Computed values

When ZrI4 adsorbed on α-cristobalite SiO2(101) with 4.9 single silanols per nm² (coverage 0.61 per nm², intact) is calculated with rev-vdW-DF2//r2SCAN+rVV10 (remark: the same calculation in r2SCAN+rVV10 missed its lab check), the adsorption energy (negative if bound) is -0.87 eV.
We ran ωB97M-V//r2SCAN+rVV10 on PhSH adsorbed on amorphous Al2O3 with 7.2 OH per nm² (coverage 0.90 per nm², intact) (remark: not checked against measurements; one small patch, and a learned potential made the glass; the surface is metastable, as it has a lower form) and found that its adsorption energy (negative if bound) is -1.13 eV.